Computed values

Q: What does r2SCAN give for LaFe2Ga2B [P4/mmm, tetragonal]?
A: The mean Bader charge (La) is 1.43 e, the mean Bader charge (Fe) is 0.08 e, the mean Bader charge (Ga) is -0.40 e and the mean Bader charge (B) is -0.80 e.

Task: estimate the r2SCAN result for MgW2Ir3 [P4/mmm, tetragonal].
Answer: mean Bader basin volume (Mg) 5.0 Å³, mean Bader basin volume (W) 12.9 Å³ and mean Bader basin volume (Ir) 19.6 Å³

Q: What does r2SCAN+rVV10 give for CuScTe2 [R3m, rhombohedral]?
A: The shear modulus is 25.6 GPa, the Young's modulus is 67.6 GPa, the Poisson ratio is 0.32, the density is 5.80 g/cm³, the hydrostatic bulk modulus is 61.7 GPa and the universal anisotropy index is 0.52.

Q: What does r2SCAN give for Ba4Nb4O11 [Cmmm, orthorhombic]?
A: The mean Bader charge (Ba) is 1.50 e, the mean Bader charge (Nb) is 2.18 e and the mean Bader charge (O) is -1.34 e.